{"compound": "CoSe", "system": "Se-site Te in a sheet, substitution level 1/18", "method": "r2SCAN+SOC", "remark": "doubtful: it includes the strain energy of another functional's geometry", "substitutional energy [eV]": 0.46}
{"compound": "In3P2As", "space_group": "Pmn21", "system": "(100) surface, 8.4 Å film", "method": "TASK", "calculated Eg [eV]": 2.08}
{"compound": "ordered Cd0.5Zn0.5S", "space_group": "P-4m2", "system": "neutral Cd vacancy defect, 32 atoms per supercell", "method": "r2SCAN+D4", "remark": "doubtful", "net spin magnetic moment per cell [μ_B]": 0.000, "maximum local spin moment [μ_B]": 0.000}
{"compound": "RbTe", "space_group": "Pbam", "system": "Sr substituting for Rb, 1 in 16", "method": "DFT-LDA", "remark": "doubtful: it includes the strain energy of another functional's geometry", "substitutional energy [eV]": -0.66}
{"compound": "CaPd3Au2", "space_group": "R-3m", "method": "r2SCAN meta-GGA", "volume per atom [Å^3/atom]": 17.3}
{"compound": "B2NP", "space_group": "P-4m2", "method": "BEEF-vdW", "remark": "without LO-TO splitting", "highest Γ-point phonon frequency [1/cm]": 965}
{"compound": "Y5RuIr4", "space_group": "P4/mmm", "system": "(1 0 1) slab, slab thickness = 13.3 Å", "method": "GAM", "calculated Eg [eV]": 0.00}
{"compound": "SrZnSb2", "space_group": "I4/mmm", "system": "(100) surface, 8.7 Å film", "method": "PET-OMat-S (machine-learned potential)", "surface energy per unit area [J/m^2]": 0.39}